DFT results

With r²SCAN, we obtain for Lu2TcO5 in C2/m a formation enthalpy of -3.06 eV atom⁻¹.
With LDA against the same mixture, we obtain for SiPN3 in Cc (compare: mixture) an energy above the competing phase assemblage in the local-density approximation of 11 meV per atom.